First-principles data

According to r²SCAN+rVV10, silver aluminum selenide (AgAl5Se8) in P-42m (for T = 600 K) has a 50% quantile of the κ_L-weighted phonon frequency distribution for a 100 nm grain size of 63 1/cm and a 90% quantile of the κ_L-weighted phonon frequency distribution for a 100 nm grain size of 163 1/cm. At the r2SCAN level, praseodymium copper oxide (Pr2Cu2O5) in Pbam (for T = 300 K) shows a 50% quantile of the κ_L-weighted phonon frequency distribution for a 100 nm grain size of 76 1/cm and a 90% quantile of the κ_L-weighted phonon frequency distribution for a 100 nm grain size of 306 1/cm.